compound & space group & functional & static εr \\
\hline
CuAu-ordered InAlAs2 & P-4m2 & r2SCAN and r2SCAN+rVV10 & 12 \\